Compound  System  Theory  Wiberg bond order from Bi to the ligand's alcohol OH  Wiberg index W_Bi–OH  WBI_min(Bi–OH2)  Largest Wiberg index between bismuth and any aqua ligand
[Bi(C2H8NO)(OH)(H2O)5]3+ in water  distorted pentagonal bipyramidal, singlet, ligand bound by 1 alcohol OH, protonated at amine N and coordinated alcohol O; ligand, in any protonation state: ethanolamine  ωB97M-V/SMD//B3LYP-D4 with no outer waters  0.22  0.66  0.10  0.26